Calculated properties

HSE06+D3(BJ)//r2SCAN+rVV10 gives a 2-atom Rh cluster on the bare, p(2×2)-reconstructed Si(100) surface with buckled dimers (best structure found, including reacted configurations) (remark: the same calculation in r2SCAN+rVV10 missed its lab check; an atom lies within the surface; the lowest form lies wholly beneath the top layer; it reacts with the surface, and a lower structure may well be missing) an average adatom–adatom binding energy per atom of the cluster, isolated-adatom reference (positive = attractive) of 0.47 eV.